DFT results

## amorphous Ga-Zn-O with Ga:Zn = 1:5, Zn atom (with a share of the trapped electrons; neighbours O at 1.96 and 2.05 Å; nearest metal Zn at 2.41 Å; 4.02 Å from the defect) at interstitial H (charge -1; as a hydroxyl; nearest metals Zn at 2.4 Å, Zn at 2.4 Å, Zn at 2.6 Å, Zn at 2.6 Å and Zn at 2.7 Å)
LAK on r2SCAN geometries results
remark: such values missed their lab check; a learned potential made the glass; metals trap two of the electrons, and in HSE06 such forms are almost never as stable as charge +1; includes a lasting rearrangement of the glass; the sign means little, as η is near 1
quadrupole coupling C_Q of ⁶⁷Zn: 39.6 MHz
field-gradient asymmetry η: 0.89

## the reaction CH2* → CH* + H* on Ir(111) precovered with 5.8 I per nm², 1.03 nm² cell
RPBE//rev-vdW-DF2 results
remark: not checked against measurements; an adsorbed state may be short-lived
reaction energy (each species adsorbed separately): -0.60 eV

## InGaZnO$_{4}$ (amorphous), O atom (bonded to 3 Ga; 3.98 Å from the defect) at an O vacancy (charge 0; the missing O was bonded to 2 Ga and 1 Zn; nearest metals Ga at 1.6 Å, Zn at 1.6 Å, Ga at 1.7 Å, Zn at 3.1 Å and In at 3.3 Å)
HSE06 on r2SCAN geometries results
remark: such values missed their lab check; a learned potential made the glass
quadrupole coupling C_Q of ¹⁷O: 5.82 MHz

## amorphous In-Zn-O with In:Zn = 1:3, O atom (neighbours Zn at 1.96 Å (which has 4 O), In at 2.18 Å (6 O), In at 2.26 Å (6 O), In at 2.38 Å (6 O); 3.27 Å from the defect) at an O vacancy (charge 0; the missing O was bonded to 1 In and 3 Zn; nearest metals Zn at 1.8 Å, Zn at 1.8 Å, Zn at 1.8 Å, In at 2.2 Å and Zn at 3.1 Å), 1 eV broadening, energy scale calibrated to ZnO's measured peak
LAK with a full core hole on r2SCAN geometries results
remark: such values missed their lab check; a learned potential made the glass; includes a lasting rearrangement of the glass
onset of the O K-edge absorption (where the cross-section reaches 0.25 Mb): 531.02 eV
centroid of the O K-edge absorption (over 528 to 548 eV): 538.14 eV
peak energy of the O K-edge absorption (1st of 2 peaks): 532.4 eV
peak energy of the O K-edge absorption (2nd of 2 peaks): 537.8 eV

## clean ruthenium (0001) surface, reaction HfCp2Cl2 → Hf(C5H5)2Cl* + Cl* (HfCp2Cl2 = dichlorobis(cyclopentadienyl)hafnium) at a full inhibitor layer of acetic acid (bound by AcOH → C2H3O2* + ½ H2; 7.6 per nm²), 1.57 nm² cell
rev-vdW-DF2//r2SCAN+rVV10 results
remark: not checked against measurements; a surface atom is drawn up, over an unknown barrier; an inhibitor lifts off the surface, over an unknown barrier; from a constrained structure, not a true saddle; includes a rearrangement of the surface; the inhibitors move aside, over an unknown barrier
transition-state energy (relative to the separated reactants): 3.79 eV
activation barrier (from the adsorbed state): 4.18 eV
shift of the transition-state energy by the inhibitor (inhibited less uninhibited surface, each at its best site): 5.51 eV

## SiF3CH3 adsorbed on Mo(110)
r2SCAN+rVV10//rev-vdW-DF2 results
remark: the same calculation in rev-vdW-DF2 missed its lab check
adsorption energy (negative if bound): -0.46 eV
formation energy (against CH4(g), SiH4(g), HF(g) and H2(g)): -4.57 eV

## gaseous Nb(O)H2, name: dihydridooxoniobium
ωB97M-V//ωB97X-D3(BJ) results
remark: not checked against measurements; a ground state's spin is unsure
adiabatic ionization energy (the cation is rearranged): 7.85 eV

## interstitial H near the interface of nitrided SiO2 on the polar faces of 4H-SiC, 4.9 Å into the 4H-SiC from interface 1, the Si face, (0001), of 4H-SiC against nitrided SiO2, bonded to 1 C + 1 Si at charge +1, bonded to 4 Si at charge -1
HISS results
remark: one site in one model; a metastable level in HSE06; its depth differs with its charge; the same calculation in HSE06 missed its lab check
transition level above valence band of 4H-SiC (0/-1): 1.49 eV

## bare GaN(10-10), ordered monolayer of the thiol C18H38S (R-SH → RS* + H*, R = octadecyl, H* on a surface anion), 3.04 molecules per nm², 1 per cell
BEEF-vdW on rev-vdW-DF2 geometries results
remark: this kind of calculation missed its lab check; such changes were mostly too negative
change in work function on coating (the step in the vacuum level, with no band bending): -0.11 eV

## single Cu adatom on 1 ML pseudomorphic Pd/W(110)
PBEsol results
remark: not checked against measurements; the added element's arrangement is assumed
hopping diffusion barrier in the easiest direction: 0.298 eV

## reaction TiCpCl2* + AlH(CH3)2Cl* → TiHCpCl2* + Al(CH3)2Cl* on Al-terminated Al3Ti(110)
r2SCAN+rVV10//rev-vdW-DF2 results
remark: this method puts whole depositions too far uphill; may include the slab's own magnetism; an adsorbate has partly split
reaction energy (each species adsorbed separately): 0.20 eV

## short-circuited Ru(0001)/Pca2_1-Hf$_{0.5}$Zr$_{0.5}$O$_{2}$(111)/Ru(0001) heterostructure, 6 cation planes thick, ordered alloy, hcp Ru strained to fit the film, abrupt single-domain model, polarization counted from cubic fluorite, with Y in place of all the outermost cations and 1/2 O removed for each outermost cation at its top interface, polarized away from the top interface
r2SCAN+rVV10 results
remark: not checked against measurements
out-of-plane electric field in the film (negative if it opposes the polarization): -3.6 MV/cm